First-principles data

WC gives a neutral N-on-Cl antisite defect in orthorhombic Cl2CoH6N2 in Imma (44 atoms per supercell) a calculated widest band gap in the vicinity of the Fermi level of 0.511 eV and a calculated occupied-unoccupied gap of 0.511 eV.
rMS-RPBEl predicts that a nanosheet of monoclinic ordered HfTaS1.5Se2.5 in Pm (2-layer) (remark: doubtful) has a WF of 5.07 eV.
r2SCAN+D3(BJ)-ATM gives a neutral vacancy on the Zr sublattice (site 1 of 3) in monoclinic S3Zr2 in C2/m (30 atoms per supercell) an electronic density of states near the Fermi level (within about 0.4 eV) of 0.354 states/eV per atom.
LDA gives the tetragonal Mo5Ta3(100) surface in I4mm (thickness t = 11.2 Å) an electronic density of states near the Fermi level (within about 0.2 eV) of 0.712 states/eV per atom.
r²SCAN predicts that tetragonal AlLiTe2 in I-42d has a calculated energy band gap of 2.78 eV.
GGA-PBEsol predicts that HfW3Mo4N8 in Pm has an electronic density of states near the Fermi level (within about 0.4 eV) of 0.387 states/eV per atom.
HISS predicts that the (101) surface of Mg4ScZn5 in P4/mmm (12.8 Å film) has a calculated energy band gap of 0.00 eV.
PET-OMat-S (machine-learned potential) gives monoclinic Br2Cl4KMgSb in C2 a K0 of 14 GPa.
GGA-PBEsol predicts that a thin (100)-oriented layer of AuMoV2 (thickness: approx. 9 Å, indexing: ordered cell, substitution: Pt for outermost Au) has a magnetic moment of 0.25 Bohr magnetons per atom.
GGA-PBEsol gives a neutral vanadium-on-Br antisite defect (next to 3 V) in a sheet of Br6CdV2 (27 atoms per supercell) (remark: not the ground state; doubtful) an electron affinity (EA) of 4.01 eV.
optB88-vdW gives tetragonal Ge2LaMgRu2 in P4mm an electronic density of states near the Fermi level (within about 0.4 eV) of 0.428 states/eV per atom.
r²SCAN gives monoclinic InSn2Ti2Tl in Pm a mass per unit volume of 8.513 g/cm³, a mean NN distance of 2.913 angstrom, an average nearest-neighbor distance around In (CN = 12) of 3.171 angstrom and an average nearest-neighbor distance around Tl (CN = 12) of 3.171 angstrom.
HSE predicts that the tetragonal InPd7(100) surface in I4/mmm (thickness t = 5.9 Å) has a calculated energy band gap of 0.00 eV.
r2SCAN+SOC predicts that the monoclinic Ba3Ge4In2(001) surface in C2/m (thickness t = 17.4 Å) has an electronic density of states near the Fermi level (within about 0.2 eV) of 0.170 states/eV per atom.
r²SCAN predicts that rhombohedral BPt4 in R-3m has a lattice parameter a of 5.555 angstrom, a lattice constant c of 15.86 angstrom, a mass per unit volume of 18.60 g/cm³, a mean NN distance of 2.268 angstrom and a minimum interatomic distance of 2.145 angstrom.
GGA-PBEsol gives N substituting for O in Ba2CoWO6 in Fm-3m (8.33% N) an electronic density of states near the Fermi level (within about 0.4 eV) of 0.369 states/eV per atom, a spin polarization near the Fermi level of -66.46 %, a total magnetization of the cell of 5.695 Bohr magnetons and a maximum local spin moment of 2.676 Bohr magnetons.
r²SCAN gives Ni at the Ga position in TlSe-type In0.5Ga0.5Te (site fraction 1/8) a lattice parameter a of 8.371 angstrom, a lattice constant c of 6.869 angstrom and a per-atom volume change ΔV/V0 of -2.807 %.
r²SCAN gives Ru at the Ir position in tetragonal Ba2GaIrN in P4/mmm (site fraction 1/6) a lattice parameter a of 5.859 angstrom, a lattice constant c of 3.754 angstrom, a mean dopant-site bond length (CN = 2) of 1.875 angstrom and a per-atom volume change ΔV/V0 of -0.188 %.
OFR2 predicts that orthorhombic Co4Ir2Pt in Imm2 (remark: doubtful: it includes the strain energy of another functional's geometry) has a ΔHf of 0.02 eV per atom.
r²SCAN gives a nanosheet of orthorhombic AlGaS3 in Cmc2_1 (1 monolayer) an ionization potential (IP) of 7.06 eV.
HSE predicts that a neutral vacancy on the B sublattice in cubic BInIr3 in Pm-3m (pure-element reservoirs, 40-atom supercell) (remark: doubtful: it includes the strain energy of another functional's geometry) has a defect formation enthalpy ΔHf of 0.47 eV.
GGA-PBEsol predicts that the tetragonal AsPtSr(100) surface in I4_1md (thickness t = 12.8 Å) has a surface energy σ of 0.99 J/m2.
r2SCAN+SOC gives Li at the Cu position in cubic Ca4Cu in Pm-3m (site fraction 1/8) an electronic density of states near the Fermi level (within about 0.4 eV) of 0.988 states/eV per atom.
LDA gives monoclinic MnPtSSe3 in Pm a maximum local spin moment of 2.796 Bohr magnetons.